When CHCCH(O)CHCCH* dissociation to CHCCHCH(O)CC* + H* at the (100) surface of rhodium is calculated with rev-vdW-DF2 (remark: not checked against measurements), the energy of reaction with all species adsorbed separately is 0.24 eV.

We ran rev-vdW-DF2 on the reaction CH3OH* → CH3O* + H* on Ir(211) precovered with 1.6 (MeCp) per nm² (1.82 nm² cell) (remark: not checked against measurements) and found that its energy of reaction with all species adsorbed separately is -0.75 eV.